Calculated properties

Crystal & Case & Theory & Remark & Mean length of the stretching bonds [Å] \\
\hline
amorphous SiO$_{2}$ with a surface OH density of 4.1 nm⁻² & band of the O-H stretch of hydrogen-bonded OH bonded to Si (one mode per cell) at the reacting site after the step O-H* + O-SiH3* → (O)2SiH2* + H2 (earlier: SiH3(NiPr2) binds at O-H and loses NiPr2 as HNiPr2), simulation cell of 1.5 nm² & PBEsol & one small patch, and a learned potential made the glass; the product may have lower forms & 0.984 \\
clean Si(111)-2×2 with adatoms & band of the symmetric Si-H stretch of SiH2 bonded to C and Si (one mode per cell) at the reacting site after the step SiH3CH3(g) → SiH2CH3* + H* (at an adatom and the nearest rest atom (bare Si and bare Si)), simulation cell of 1.5 nm² & PBEsol & the product may have lower forms & 1.504 \\